Task: estimate the MACE-MPA-0 (machine-learned potential) result for intermetallic Ru$_2$CoSn in Fm$\bar{3}$m, no. 225.
Answer: lowest optical phonon frequency at Γ (imaginary shown as negative) 125.2 cm^-1

Q: What does GFN1-xTB (tight binding) give for rutile TiO2 in P42/mnm (-1.5% biaxial strain in the (001) plane)?
A: The lowest optical phonon frequency at Γ (imaginary shown as negative) is -182.2 cm^-1.

Q: What does PET-OMat-S (machine-learned potential) give for L12 TiPt3 in Pm-3m?
A: The lowest optical phonon frequency at Γ (imaginary shown as negative) is 101.0 cm^-1.

Task: estimate the MACE-MPA-0 (machine-learned potential) result for tetragonal Al2YLuO6 in P4/mmm.
Answer: lowest optical phonon frequency at Γ (imaginary shown as negative) -94.54 cm^-1

Task: estimate the PET-OMat-S (machine-learned potential) result for intermetallic CoCu$_2$Al$_3$ in P4/mmm, no. 123.
Answer: lowest optical phonon frequency at Γ (imaginary shown as negative) 118.1 cm^-1

Task: estimate the PET-OMat-S (machine-learned potential) result for intermetallic Fe$_2$Pt$_3$Pd$_3$ in P4mm, no. 99.
Answer: lowest optical phonon frequency at Γ (imaginary shown as negative) 83.75 cm^-1

Q: What does MACE-MPA-0 (machine-learned potential) give for YGaAl$_2$N$_4$ (yttrium gallium aluminum nitride) in P3m1, no. 156 (lattice fixed to that of ScGaAl$_2$N$_4$)?
A: The lowest optical phonon frequency at Γ (imaginary shown as negative) is 39.95 cm^-1.

Q: What does DFT (LDA) give for Ga$_2$CO in P$\bar{6}$m2, no. 187?
A: The lowest optical phonon frequency at Γ (imaginary shown as negative) is 59.78 cm^-1.

Task: estimate the PET-OMat-S (machine-learned potential) result for HfZr$_2$NbO$_8$ (hafnium zirconium niobium oxide) in P$\bar{4}$m2, no. 115.
Answer: lowest optical phonon frequency at Γ (imaginary shown as negative) 14.43 cm^-1

Task: estimate the rev-vdW-DF2 result for Mo$_4$S$_2$SeTe$_5$ in P3m1, no. 156.
Answer: lowest optical phonon frequency at Γ (imaginary shown as negative) 13.29 cm^-1

Q: What does MACE-MPA-0 (machine-learned potential) give for a two-dimensional crystal of WTeSe?
A: The lowest optical phonon frequency at Γ (imaginary shown as negative) is 132.3 cm^-1.

Task: estimate the MACE-MPA-0 (machine-learned potential) result for ScLuAl2O6 in P-3m1.
Answer: lowest optical phonon frequency at Γ (imaginary shown as negative) 103.6 cm^-1